## α-cesium chloride, (1 1 0) surface, 14.4 Å film
WC results
remark: doubtful: it includes the strain energy of another functional's geometry
specific surface energy: 0.2 J m⁻²

## β-Si3N4 in P63/m, (0001) surface, 4.4 Å film
LAK results
remark: doubtful: it includes the strain energy of another functional's geometry
specific surface energy: 3.2 J m⁻²
measured: Si3N4 (phase not stated): mean surface energy 1.8 J/m² (clean powder)

## ScAlN2 in R-3m, (10-10) surface, 3.5 Å film
RPBE results
remark: doubtful: it includes the strain energy of another functional's geometry
specific surface energy: 1.8 J m⁻²

## Al4P2AsSb in Cm, (010) surface, 4.1 Å film
GGA-PBE results
specific surface energy: 0.5 J m⁻²

## Zn2SSe in P3m1, (11-20) surface, 5.8 Å film
PET-OMat-S (machine-learned potential) results
specific surface energy: 0.3 J m⁻²

## NiPdGe in P4/nmm, (0 0 1) surface, 6.2 Å film
GGA-PBE results
remark: doubtful: it includes the strain energy of another functional's geometry
specific surface energy: 1.0 J m⁻²

## Zn₂MgO₃ in Imm2, (0 1 0) surface, 19.4 Å film
GGA-PBEsol results
specific surface energy: 1.1 J m⁻²

## TaW in Cmmm, (100) surface, 9.7 Å film
PW91 results
remark: doubtful: it includes the strain energy of another functional's geometry
specific surface energy: 3.4 J m⁻²

## ZnCoFeCr in F4̄3m, (1 1 0) surface, 8.2 Å film
DFT-LDA results
remark: doubtful: it includes the strain energy of another functional's geometry
specific surface energy: 2.3 J m⁻²

## Hf₄CN₃ in C2/m, (0 1 0) surface, 6.4 Å film
GGA-PBEsol results
specific surface energy: 3.3 J m⁻²

## ordered Ga₀.₂₅Al₀.₇₅As₀.₇₅Sb₀.₂₅ in Cm, (0 1 0) surface, 6.1 Å film
PBE+D3(BJ) results
remark: doubtful: it includes the strain energy of another functional's geometry
specific surface energy: 0.9 J m⁻²

## gamma′-Co₃Ti, (1 1 1) surface, 6.1 Å film
GGA-PBEsol results
specific surface energy: 2.6 J m⁻²

## ZnCd₂S₂Se in Imm2, (0 1 0) surface, 6.1 Å film
GGA-PBE results
remark: doubtful: it includes the strain energy of another functional's geometry
specific surface energy: 0.4 J m⁻²

## NiCoSi₂ in Pmm2, (1 1 0) surface, 4.3 Å film
GGA-PBE results
remark: doubtful: it includes the strain energy of another functional's geometry
specific surface energy: 1.4 J m⁻²

## InP (indium phosphide), (1 1 0) surface, 8.4 Å film
r²SCAN results
specific surface energy: 0.7 J m⁻²
measured: surface energy 0.86 J/m² ((110) face, fracture surface energy)

## β-SbO2 in C2/c, (001) surface, 9.1 Å film
PBEsol+D3(BJ) results
specific surface energy: 1.9 J m⁻²